Computed values

HSE06 run on KZn₄As₃ (space group P4/mmm) finished: cell length a = 4.162 angstrom, cell parameter along the c axis = 10.28 angstrom, mass per unit volume = 4.899 g/cm3, average distance from each atom to its closest neighbor = 2.660 angstrom